DFT results

crystal, symmetry, case, functional, remark, result
"slab model of the tetragonal Hf0.5Zr0.5O2 (101) surface (P42/nmc, free-standing, 5 cation layers)", -, "2 NH-for-O substitution(s) per 45 Å² surface cell on each side, layer-by-layer Hf/Zr ordering, indices of the 3.6 × 3.6 × 5.2 Å bulk cell", r²SCAN+rVV10, the same calculation in HSE06 missed its lab check; sensitive to the arrangement of H; the k-mesh can miss a band edge, depth of the bulk valence band maximum below the higher of the two surface vacuum levels 6.71 eV; bulk-referenced IP of the surface with the lower vacuum energy 6.67 eV
amorphous InGaZnO_x (In/Ga/Zn molar ratio 1/1/2), -, "In atom (bonded to 6 O; to 5 O without the defect; 2.53 Å from the defect) at interstitial H (charge -1; as a hydroxyl; nearest metals Zn at 2.3 Å, Zn at 2.4 Å, In at 2.5 Å, Ga at 2.6 Å and Ga at 2.8 Å)", DFT (r2SCAN), "not checked against measurements; a learned potential made the glass; it may ionize in a larger cell; metals trap two of the electrons, and in HSE06 such forms are almost never as stable as charge +1; without the cell's charged background, about 0.2 eV higher per unit of positive charge; with the core hole its sign may differ", initial-state In 1s core-level shift (CLS) from the mean In binding energy in the defect-free film -0.20 eV; initial-state In 1s core-level binding energy shift relative to the same atom in the defect-free structure -0.29 eV
gaseous SiI3N(C(CH3)(NCH3))(CH3), -, partial pressure 10 Pa in 100 Pa of N2, unimolecular rate theory on ωB97M(2)//PBE0-D3(BJ), the same calculation in ωB97M-V missed its lab check on main-group rates; faster routes may be missing, "log10 of the upper limit to the total single-step unimolecular decomposition rate in s⁻¹ at 100 °C -20.9; log10 of the upper limit to the total single-step unimolecular decomposition rate in s⁻¹ at 200 °C -12.7; log10 of the upper limit to the total single-step unimolecular decomposition rate in s⁻¹ at 300 °C -7.4; log10 of the upper limit to the total single-step unimolecular decomposition rate in s⁻¹ at 400 °C -3.7; T(k_tot,upper = 0.01 s⁻¹) for one-step unimolecular decomposition 460 °C"
alpha-alumina, "R-3c, No. 167", "complex formed by a vacant Al site and a Ge-for-Al substitution, charge +1, spin 3/2, about C3 symmetry, nucleus: Al with 6 O at 1.79 to 2.04 Å, 1.94 Å from the atom with the most spin, mean of 3 alike", r²SCAN on HSE06 geometries, a state with opposed spins is lower; the ground state is unsure, Voronoi atomic spin population ρ -0.006 electrons